Calculated properties

rev-vdW-DF2 gives the bond-breaking step that turns adsorbed SiF₂CH₃ into adsorbed SiFCH₃ plus fluorine adatom on Ni/Si-terminated NiSi(111) (remark: this method missed its lab check) an intrinsic activation energy of the surface step, from the adsorbed reactant of 0.61 eV. B2GP-PLYP-D3(BJ)//ωB97X-D3(BJ) gives the gas-phase dissociation TiF(NH2) → Ti(NH2) + F (remark: not checked against measurements) a ΔE_diss(0 K) of 6.52 eV. ωB97X-D3(BJ) predicts that gaseous (CF3)2CO⁺ (doublet, cation of: hexafluoroacetone) has a zero point energy (ZPE) of 0.998 eV. harmonic transition-state theory on rev-vdW-DF2 predicts that the surface reaction Mo(NH₃)F₆(ads) → MoF₆(ads) + NH₃(ads) on Mo/N-terminated β-Mo₂N(001) (remark: this method missed its lab check on barriers; the program warned about an electronic state; a lower minimum than the products' lies just after the saddle) has a log10 of the reverse reaction rate per site in s⁻¹ at unit coverages and 300 °C of 5.0. rev-vdW-DF2 predicts that a single Al adatom on bare NiAl(110) (remark: the same calculation in r2SCAN+rVV10 missed its lab check on barriers) has a lowest hopping diffusion barrier of 0.249 eV and an adatom migration barrier for hopping in the second most favorable direction of 0.566 eV. harmonic transition-state theory on RPBE//rev-vdW-DF2 predicts that the reaction Rh(CH2CHCH2)* → Rh(CH2CHCH)* + H* on Al/Rh-terminated RhAl(110) has a log10 of the forward rate coefficient in s⁻¹ at 200 °C of 3.1, a log10 of the forward rate coefficient in s⁻¹ at 300 °C of 4.7, a log10 of the forward rate coefficient in s⁻¹ at 400 °C of 5.9 and a log10 of the reverse reaction rate per site in s⁻¹ at unit coverages and 300 °C of 8.6. PBE0-D3(BJ)//ωB97X-D3(BJ) predicts that dissociative ionization of gaseous IrO by electron impact to give Ir + O⁺ + 2 e⁻ (remark: not checked against measurements; includes a large, rough spin-orbit shift; a ground state's spin is unsure) has a thermochemical threshold at 0 K of 18.40 eV. ωB97X-D3(BJ) predicts that gaseous Mo(CH3CH(CH3)O)Cl4 has a net dipole moment of 5.60 D.